Rh-Pd-In-Ga compound RhPd$_{3}$In$_{3}$Ga (space group P4/nmm) | r2SCAN meta-GGA | ΔH$_{f}$: -0.55 eV per atom